r²SCAN+D3(BJ) run on LuSbBr6 (C2, no. 5) (remark: doubtful) finished: CBM effective mass = 1.25 m_0
r²SCAN run on SrZnNBr (R-3m, no. 166) finished: CBM effective mass = 0.20 m_0